DFT results

crystal  system  method  remark  length of the shortest zinc–oxygen bond [Å]  length of the longest zinc–oxygen bond [Å]  surface–adsorbate Zn–N bond length [Å]
bare, unpassivated amorphous InGaZnO4  surface Zn atom (bonded to 3 O, and to N of the adsorbate; 1.6 Å below the adsorbate-free surface's top heavy atom) beside reacted SiH(NMe2)3 (split into C6H18N3Si (on O and Zn) and H (on Ga)), coverage 0.86 per nm²  r2SCAN+rVV10  one small patch, and a learned potential made the glass; other products may be lower  1.92  2.06  2.10